monoclinic MoReS₄ (space group Pm), +3% isotropic strain within the (001) plane by LDA → calculated band gap 0.00 eV
TaNb2VO10 (space group Pm), at 6 GPa by PBE+U → mean electron effective mass 1.09 electron masses